Calculated properties

crystal  system  theory  remark  site-averaged energy over all O sites above the lowest-energy form found, q = +1 [eV]  σE over all O sites, q = +1 [eV]
interstitial H in amorphous SnO2  156-atom sample no. 3  r2SCAN meta-GGA  a learned potential made the glass; not checked against measurements  0.97  0.44